crystal	system	method	remark	result
O interstitial in amorphous In-Ga-Zn-O (In:Ga:Zn = 1:2:1)	at a site where it rests at charge 0 as a peroxide ion, with O bonded to In at 2.11 Å, Zn at 2.11 Å, and O bonded to Ga at 1.85 Å, In at 2.32 Å	HSE06 (relaxed in HSE06)	a learned potential made the glass; not checked against measurements, and a related check on crystals missed; one site in one model	(-1/0) acceptor level below the conduction band 1.05 eV; (-2/-1) double acceptor level below the conduction band 1.69 eV; (-2/0) transition level above the valence band 1.55 eV; (-1/0) acceptor level above the valence band 1.87 eV; (-2/-1) double acceptor level above the valence band 1.23 eV
Al(Me-amd)(CH3) adsorbed on Al-terminated θ-CuAl2(001)	Me-amd: N,N'-dimethylacetamidinate	rev-vdW-DF2	-	C–C bond length in the adsorbate 1.52 angstrom
Cl on O's site in amorphous In-Ga oxide (In:Ga = 1:2)	at an O site originally bonded to Ga at 1.88 Å, Ga at 1.94 Å, Ga at 2.03 Å, Ga at 2.07 Å	DD-PBE0	a learned potential made the glass; not checked against measurements; one site in one model; includes a lasting rearrangement of the glass	energy change on filling the oxygen vacancy from ½Cl2 (charge 0 before and +1 after, Fermi level at the conduction band edge, negative if favourable) 0.10 eV; energy change on filling the oxygen vacancy from ½Cl2 (charge +2 before and +1 after, Fermi level at the conduction band edge, negative if favourable) -1.03 eV
Cl at the Rh(111)/Ti(0001) coincidence interface	areal solute density 1/1.00 nm⁻², commensurate 16:13 surface cells, θ = 13.9°, ε(Ti) = 1.6%, 1.6%	r2SCAN	not checked against measurements; an idealized interface, with no sites tried inside the Ti; a lower, rearranged form isn't counted	lowest segregation energy, referenced to a substitutional site in bulk Rh (negative values favour segregation) -0.84 eV
CH2OH(a) → CH2(a) + OH(a) on the rhodium (111) surface	-	RPBE//rev-vdW-DF2	-	intrinsic activation energy of the surface step, from the adsorbed reactant 1.05 eV
amorphous Si3N4 surface with 4.3 NH2 nm⁻² and 4.3 NH nm⁻²	reaction N-H* + Ti(NMe2)4 → N-Ti(NMe2)3* + HNMe2 (Ti(NMe2)4 = tetrakis(dimethylamido)titanium) at a full inhibitor layer of acetylacetone (enol) (bound by Hacac + NH2* → C5H7O2* + NH3; 3.4 per nm²), less one molecule per cell,, 10 Pa gas pressure, 1.16 nm² cell	transition-state theory on HSE06-D3(BJ)//r²SCAN+rVV10	not checked against measurements; a higher saddle may lie on the way; from a constrained structure, not a true saddle; its edge-sharing tetrahedra may be unusually reactive; one patch of a glass that a learned potential made; the slab has a lower form; with estimated vibrations	log10 of the site-normalized net reaction rate in s⁻¹ at 150 °C, with competing channels neglected -30.7; log10 of the site-normalized net reaction rate in s⁻¹ at 250 °C, with competing channels neglected -25.6; log10 of the site-normalized net reaction rate in s⁻¹ at 350 °C, with competing channels neglected -22.1
HF_ads + O_ads -> OH_ads + F_ads on t-WSi2(112) (Si-terminated)	-	r²SCAN+rVV10//rev-vdW-DF2	the same calculation in rev-vdW-DF2 missed its lab check; the surface itself rearranges; a lower minimum lies just before the saddle; the saddle is mainly another motion than the bond's breaking; the top lies below the separated reactants or products	barrier height from the separately adsorbed reactants -0.18 eV
clean Ru(0001)	adsorbed product of the step SiH2Cl* → SiH2* + Cl* (earlier: SiH2Cl2 dissociates at its bond to Cl), adsorbed at an areal density of 0.99/nm²	r²SCAN on r²SCAN+rVV10 geometries	two H had left the Si atom beforehand, which the equation doesn't show; the product may have lower forms	work function Φ of the adsorbate/substrate system 4.98 eV